Calculated properties

Crystal, Symmetry, Case, Functional, Result
monoclinic TiSn2PtSe8, "C2/m, no. 12", with the lattice vectors of ZrSn2PtSe8, r²SCAN, mean nearest-neighbor separation 2.572 angstrom; mean distance between the titanium site and the 6 closest atoms 2.612 angstrom
trigonal TaSSe, "P3m1, no. 156", with the lattice vectors of HfSSe, PBE+D3(BJ), mean nearest-neighbor separation 2.566 angstrom; mean distance between the tantalum site and the 6 closest atoms 2.586 angstrom